DFT results

gaseous AlBr2I
functional: PBE0-D3(BJ)
molecular dipole moment: 0.35 D
HOMO energy (E_HOMO): -8.10 eV
calculated HOMO/LUMO gap, ΔE(H-L): 6.31 eV
ZPE: 8.9 kJ mol⁻¹
standard molar entropy at 298 K: 361 J/(mol K)

interfacial H at coincident Rh(111)/TiN(001), Γ = 1/1.00 atoms/nm², 16:11 interface supercell, twisted by 4.3°, TiN lattice strained 2.4% and -0.8%
functional: RPBE
remark: the same calculation in r2SCAN missed its lab check; an idealized interface, with no sites tried inside the TiN
Rice-Wang strengthening energy per solute atom (positive = strengthening, negative = embrittling), solute remaining on the Rh surface: -0.53 eV

MoO2Cl2* dissociation to MoO2Cl* + Cl* on B/Mo(110) with 23.2 B atoms/nm², in-plane cell area 1.12 nm²
functional: harmonic transition-state theory on optB88-vdW//rev-vdW-DF2
remark: the same calculation in rev-vdW-DF2 missed its lab check on clean surfaces' barriers; may be too fast, as any rise to the separated fragments isn't counted
base-10 logarithm of the forward reaction rate constant in s⁻¹ at 200 °C: 6.9
base-10 logarithm of the forward reaction rate constant in s⁻¹ at 300 °C: 7.8
base-10 logarithm of the forward reaction rate constant in s⁻¹ at 400 °C: 8.5
log10 of the reactive sticking coefficient at 300 °C: 0.0

α-quartz silicon(IV) oxide, C_O–Zr_Si pair, charge +2, C1 symmetry, atom: the defect's C, with 1 O, 1 Si and 1 Zr as neighbours
functional: r2SCAN
largest eigenvalue of the on-site force-constant matrix (all other atoms held fixed): 69.3 eV/Å²
self-force constant along the middle principal axis with the rest of the lattice frozen: 15.9 eV/Å²
self-force constant along the softest principal axis with the rest of the lattice frozen: 8.58 eV/Å²

reaction Cu(dmap)2* → Cu(CH3N(CH3)CH2C(CH3)O)(dmap)* + H* on Al-terminated θ-CuAl2(001) precovered with 1.1 dmap per nm², 1.83 nm² cell, dmap: 1-dimethylamino-2-propoxide
functional: r2SCAN+rVV10//rev-vdW-DF2
remark: the same calculation in rev-vdW-DF2 missed its lab check on clean surfaces' barriers; the surface itself rearranges; it binds differently on the clean surface
transition-state energy relative to that on the clean surface, both referenced to the gas phase: 0.55 eV

a-InGaZnO4 (low density, 5.53 g/cc), Ga atom (bonded to 4 O at 1.84 to 1.87 Å), pristine, quenched model 5
functional: LAK on r2SCAN geometries
remark: such values missed their lab check; a learned potential made the glass; the sign means little, as η is near 1
⁷¹Ga quadrupolar coupling constant C_Q: 12.7 MHz

Sc4NCl6 (Pbam, no. 55), r2SCAN-relaxed structure, c < a < b
functional: PBEsol
average carrier speed at the Fermi level: 2.83 ×10⁵ m/s

titanium trialuminide (I4/mmm, no. 139), oxygen atoms inserted at random interstitial positions, tetragonal D022, 12.0 defects for every 100 host lattice sites, static atoms, orientationally averaged
functional: r2SCAN + Kubo-Greenwood on PBEsol geometries
remark: not checked against measurements
residual electrical resistivity: 184 uOhm cm
concentration-normalised residual resistivity of the defects: 15 μΩ cm per % of sites

gas-phase dissociation RhH(chd)⁺ (rearranged) → Rh(chd) + H⁺, chd: 1,3-cyclohexadiene
functional: ωB97M-V//ωB97X-D3(BJ)
remark: not checked against measurements
D(0 K): 10.00 eV

ZrRhSn (P-62c), r2SCAN structure
functional: PBEsol
ρ₀λ product along a (constant mean free path approximation): 100 ×10⁻¹⁶ Ω m²
c-axis ρ₀λ figure of merit in the constant-mean-free-path approximation: 15.2 ×10⁻¹⁶ Ω m²
resistivity × mean free path (constant MFP, based on direction-averaged conductivity): 35.0 ×10⁻¹⁶ Ω m²

aqueous reaction with reactants H2O and Si(OH)(GeH3)(SiH3)2 and products Si(OH)2(GeH3)(SiH3) and SiH4, in pure water, 1 M undissociated molecules, continuum solvation only
functional: PBE0-D3(BJ)/SMD//B3LYP-D4
remark: checked against only a few measurements
ΔG_rxn at 25 °C: -78.7 kJ mol⁻¹

P42/nmc HfO2 containing 3.12 cation% Y, 3.12 cation% Sc and compensating vacancies on 1.56% of O sites, σ = 0, single SQS configuration, Hf30YScO63
functional: r2SCAN+rVV10
remark: the tetragonal cell is distorted, and is tetragonal only on average
volume/cation: 33.20 Å³

clean cobalt (0001) surface, reaction MoO2Cl* → MoO2* + Cl* (further dissociation; following MoO2Cl2 → MoO2Cl* + Cl*; the grafted Mo is bonded to four Co of the surface), A = 0.84 nm² per surface cell
functional: r2SCAN+rVV10
d(Mo–Cl) at the TS (bond cleaved): 2.94 Å
lower bound on ν_imag at the transition state: 88 cm^-1

Ti(OMe)4 adsorbed on bare anatase TiO2(101), coverage 0.86 per nm², intact
functional: r2SCAN+rVV10
total Bader charge summed over the adsorbate atoms, net of nuclear charge: 0.14 e
adsorption-induced vacuum level shift: -0.87 eV

gas-phase WCl2⁺ production via e⁻ + WCl2(NH2) → WCl2⁺ + NH2 + 2e⁻
functional: PBE0-D3(BJ)//ωB97X-D3(BJ)
remark: not checked against measurements
thermochemical reaction threshold ΔE(0 K): 12.25 eV

TiN(111), with a full layer of O in the places of the next N, surface Ti atom (bonded to 6 N; 3.4 Å below the surface's top heavy atom; one of 12 alike)
functional: RPBE ΔSCF on r2SCAN+rVV10 geometries
remark: its lab check passed, but had no case like this; an idealized termination
Ti 2p3/2 chemical shift referenced to the substrate's own Ti 2p3/2 line: -0.07 eV